We ran PBEsol on HSE06 geometries on the complex formed by an aluminum-on-hafnium substitution and a tungsten-on-hafnium substitution (Al_{Hf}–W_{Hf}) in HfO4Zr (Pc) (polar orthorhombic phase, Hf and Zr in alternate (001) planes, charge -1, spin 1, about C1 symmetry, nucleus: Hf with 7 O at 2.05 to 2.26 Å, 3.54 Å from the atom with the most spin) (remark: hardly checked against measurements for such a metal; the isotropic part lacks core polarization) and found that its isotropic hyperfine coupling constant of ¹⁷⁷Hf is 3.84 MHz and its ¹⁷⁷Hf dipolar HFC A_dip (A∥ = A_iso + 2A_dip) is 0.28 MHz.
When an O vacancy with added NH near the interface of Al2O3 on Al0.25Ga0.75N(0001) (a-Al2O3/Al0.25Ga0.75N(0001) Ga-face, interface 1, 0.8 Å into the a-Al2O3) is calculated with r²SCAN (remark: one site in one model; a nearby site is lower; a lower state of another sort isn't counted; a lower structure may be missing; not checked against measurements), the NH binding energy (positive = bound) vs. the free radical, charge state +2 before and after is 2.43 eV, the ΔEb (positive if bound) relative to a free NH radical for EF = E_VBM(Al0.25Ga0.75N) is 2.49 eV and the Eb (>0 bound, free NH radical reference) at midgap EF of Al0.25Ga0.75N is 5.39 eV.
When an O vacancy with added N near the interface of amorphous HfO2 on amorphous SiO2 (2.0 Å into the amorphous HfO2 from interface 1) is calculated with r²SCAN (remark: one site in one model; the defect moves or rebonds away from this site; a lower structure may be missing; not checked against measurements), the Eb(N) at constant q = +2 (vs. free N atom, Eb > 0 means bound) is 1.34 eV and the N binding energy with EF at midgap of a-HfO2 (free-atom reference, positive = bound) is 5.87 eV.
When C on O's site next to interstitial H in monoclinic ZrO2 (P21/c) (charge +3, on the O site with 3 Zr at 2.05 to 2.16 Å, atom: O with 1 C at 1.46 Å and 3 Zr at 2.17 to 2.30 Å, 1.5 Å from the defect) is calculated with r2SCAN ΔSCF (remark: such values missed their lab check), the O 1s binding energy shift with respect to the corresponding site in the pristine bulk is 2.42 eV, the O 1s XPS chemical shift vs. the mean of all oxygen sites in the defect-free crystal is 2.20 eV, the initial-state term of ΔEB(O 1s) (defective minus perfect crystal, same site) is 2.14 eV and the core-hole screening component of the oxygen 1s XPS chemical shift vs. the same crystallographic site in the defect-free crystal is 0.28 eV.
We ran r2SCAN on HSE06 geometries on the complex formed by substitutional gold and an interstitial sodium atom (Au_{Si}–Na_{i}) in c-Si (charge +1, spin 1/2, about Cs symmetry, nucleus: Si with 4 Si at 2.35 to 2.44 Å and 1 Na at 2.79 Å, 4.55 Å from the atom with the most spin, mean of 2 alike) (remark: the ground state is unsure) and found that its spin density integrated over the atom's Voronoi cell is 0.021 electrons.
When α-quartz SiO2(10-10) with 7.6 vicinal silanols per nm², after adsorbing 0.8 HF per nm² (1.31 nm² cell) is calculated with r2SCAN+rVV10 (remark: from a provisional projection), the average F–Si ICOHP of added F bonded to 1 Si is -8.77 eV and the mean fluorine–silicon bond order (ICOBI) for added fluorine bound to 1 Si is 0.64.
We ran r2SCAN+rVV10//rev-vdW-DF2 on the dissociation of adsorbed HfBr4 into adsorbed HfBr3 and Br on the Hf/N-terminated HfN(100) surface (remark: the same calculation in rev-vdW-DF2 missed its lab check) and found that its activation barrier relative to the adsorbed reactant is 0.91 eV and its TS energy vs. gas-phase reactant is -4.24 eV.
We ran r²SCAN on the complex formed by an oxygen-on-arsenic substitution and a vacancy on the gallium sublattice (O_{As}–V_{Ga}) in zinc-blende AsGa (F-43m) (total spin moment of 1 μB in the -1 charge state and 0 μB in the -2 charge state) (remark: such values missed their lab check) and found that its full width at half maximum of the emission band at 0 K for electron capture at charge -1 is 0.11 eV and its spectral width of the emission at T = 0 K (h⁺ capture, initial q = -2) is 0.08 eV.
We ran LAK on r2SCAN geometries on a hydroxyl's H at interstitial H (charge -1; with two electrons trapped on metals) in amorphous indium-zinc oxide (1:1 In:Zn) (remark: such values missed their lab check, which had only other elements; a learned potential made the glass; most sites may ionize in a larger cell; some sites aren't minima in HSE06; most sites include a lasting rearrangement of the glass; most sites are probably less stable than at charge +1) and found that its mean magnitude of the nuclear quadrupole coupling constant C_Q of ²H over the 7 sites whose O is bonded to 3 In is 0.243 MHz, its ²H quadrupole coupling e²qQ/h (C_Q), average magnitude over the 3 sites with the H-bearing O bonded to 1 In and 2 Zn is 0.248 MHz and its mean magnitude of the nuclear quadrupole coupling constant C_Q of ²H over the 4 sites whose O is bonded to 3 Zn is 0.232 MHz.
When an O atom (neighbours Ga at 1.84 Å (which has 4 O), Ga at 1.88 Å (3 O), In at 2.17 Å (6 O); 2.49 Å from the defect) at an O vacancy (charge 0; the missing O was bonded to 1 In and 2 Ga; nearest metals Ga at 1.5 Å, In at 1.6 Å, Ga at 2.6 Å, Ga at 3.3 Å and In at 3.4 Å) in amorphous indium-gallium oxide (1:1 In:Ga) is calculated with LAK on r2SCAN geometries (remark: such values missed their lab check; a learned potential made the glass), the electric quadrupole coupling constant C_Q of the O-17 nucleus is 5.72 MHz and the electric-field-gradient (EFG) asymmetry η is 0.12.
We ran HSE06 (relaxed in HSE06) on H interstitial in amorphous In-W-O (In:W = 14:1) (remark: a learned potential made the glass; not checked against measurements; leaves out levels buried in the valence band; some of its traps are shallow in r2SCAN, and may ionise in a larger cell) and found that its σ across sites of the filled Kohn–Sham defect level (charge -1), hydroxyl with a trapped electron pair is 0.26 eV.
We ran r2SCAN on HSE06 geometries on the complex formed by a silicon-on-hafnium substitution and an interstitial lithium atom (Si_{Hf}–Li_{i}) in monoclinic HfO2 (P2_1/c) (charge 0, spin 1/2, about C1 symmetry, nucleus: O with 1 Li at 1.90 Å and 3 Hf at 2.12 to 2.21 Å, 2.73 Å from the atom with the most spin) (remark: this charge is never the stable one) and found that its quadrupolar coupling constant χ of oxygen-17 is 0.97 MHz and its spin density integrated over the atom's Voronoi cell is 0.032 electrons.
When the reaction Ge-O + NH3 → Ge-NH2 + H-O of one molecule with one Ge-O bond in amorphous GeO2 network (a single typical 1.77 Å bond between the attacked Ge (bound to 4 O) and the leaving O (bound to 2 Ge, bond angle 113°)) is calculated with PBE0-D3(BJ) on r2SCAN+rVV10 geometries (remark: barely checked against measurements; a learned potential made the glass; other bonds change too; probably about 0.2 eV too low, to judge by coupled cluster on molecules; includes the molecule's move from another atom, where it may react more easily; the attacked bond doesn't fully break), the activation barrier ΔE‡ referenced to the molecule's most stable precursor state at the bond is 2.25 eV.
When a SnSSe (Se-Sn-S from the bottom) on HfSe2 bilayer with the HfSe2 layer on AbC and the SnSSe layer on BcA sites (stacking notation starts at the bottom, capitals mark anions, common in-plane lattice imposed on the layers) is calculated with rev-vdW-DF2 (remark: not checked against measurements; sensitive to the choice of valence shells), the ΔE_stack vs. AbC AbC is 17.34 meV per unit cell and the interlayer separation measured between the facing planes of atoms is 3.128 angstrom.
When NH3-assisted hydrolysis of the Si–N bond in the SiCN cluster model Si(CH3)2(NH2)-NHSiH3 in aqueous solution (microsolvated by 3 extra waters, 1 mol/L etchant, associative route) is calculated with PBE0-D3(BJ)/SMD//B3LYP-D4 (remark: this method missed its lab check), the Gibbs energy change ΔG for forming the prereaction complex from the separated reactants at 25 °C is 15.0 kJ mol⁻¹, the relative Gibbs energy of TS1 (Si-O bond forming and H transfer, 25 °C, separated reactants taken as zero) is 84.6 kJ mol⁻¹, the free energy of the adduct intermediate relative to the isolated reactants at 25 °C is 18.3 kJ mol⁻¹, the ΔG(separated reactants → TS2) for Si–N bond cleavage with 2 transfers of H at 25 °C is 56.8 kJ mol⁻¹ and the ΔG(separated reactants → product complex) at 25 °C is -13.5 kJ mol⁻¹.
We ran RPBE//rev-vdW-DF2 on the reaction SiH3* → SiH2* + H* on Si-terminated HfSi(210) (axes b < c < a) (remark: not checked against measurements) and found that its energy of reaction with all species adsorbed separately is 0.07 eV.